DFT results

Formula  Space group  System  Theory  Remark  Result
O6 Te1 W1  R32  2/2 SL  DFT (r2SCAN)  -  hole eff. mass (directional harmonic avg.) 4.114 m₀
Ge1 Hf1 O8 Si1 Zr1  I4̄  1/1 SL  DFT (r2SCAN)  doubtful  hole eff. mass (directional harmonic avg.) 1.505 m₀
Bi2 Fe1 O6 Sc1  R3  1/1 SL  DFT (LDA)  -  hole eff. mass (directional harmonic avg.) 2.548 m₀; largest local spin magnetic moment μ_spin 4.074 μB
ScAlB2N4  P3m1  3 + 3 superlattice  DFT (PBEsol)  -  hole eff. mass (directional harmonic avg.) 1.052 m₀